Computed values

Task: estimate the PBEsol result for Sn5GeSiC (space group Pm).
Answer: volume 26.0 A^3/atom

Q: What does HSE06 give for Na2TlNbO4 (space group I-42m)?
A: The calculated VBM–CBM gap is 4.56 eV.

Task: estimate the SevenNet-0 (machine-learned potential) result for Ge4SSe3 (space group Pmmm).
Answer: volume 22.5 A^3/atom

Q: What does HSE06 give for ZrCr2SiC4 (space group P3m1)?
A: The electronic DOS in a window of about ±0.2 eV centered on the Fermi energy is 0.154 states/eV per atom, the Voigt–Reuss–Hill shear modulus is 34.18 GPa, the Young's modulus (Voigt–Reuss–Hill average) is 97.04 GPa, the c11 is 320.9 GPa, the c12 is 170.2 GPa and the c13 is 123.8 GPa.